We ran MACE-MPA-0 (machine-learned potential) on Pd2MnGa (Fm-3m, #225) (in the unit cell of Co2MnGa) and found that its elastic stiffness c11 is 387.9 GPa, its elastic stiffness c12 is 391.3 GPa and its elastic stiffness c44 is 189.8 GPa.
When AgCu6 (R-3m, #166) is calculated with MACE-MPA-0 (machine-learned potential), the elastic stiffness c11 is 189.5 GPa, the elastic stiffness c12 is 91.09 GPa, the elastic stiffness c13 is 74.27 GPa, the elastic stiffness c33 is 198.0 GPa and the elastic stiffness c44 is 19.80 GPa.
When CoPTe (P213) is calculated with r2SCAN (remark: doubtful), the elastic stiffness c11 is 297.6 GPa, the elastic stiffness c12 is 25.37 GPa, the Poisson's ratio (Hill) is 0.152 and the polycrystalline longitudinal sound velocity is 5.931 km s⁻¹.
When CsBr3 (R-3m) is calculated with r2SCAN, the elastic stiffness c11 is 8.08 GPa, the elastic stiffness c12 is 6.75 GPa, the elastic stiffness c13 is 5.68 GPa, the elastic stiffness c33 is 9.17 GPa and the elastic stiffness c44 is -0.53 GPa.